{"formula": "zincblende SeZn", "sg": "F4̄3m", "case": "vacancy–H complex (Vac_Se–Hᵢ), charge +1, C2v symmetry", "xc": "HSE06 at r2SCAN's lattice", "H–Zn separation averaged over 2 neighbours of the defect's hydrogen atom (64-site supercell, single-k-point sampling) [Å]": 1.791}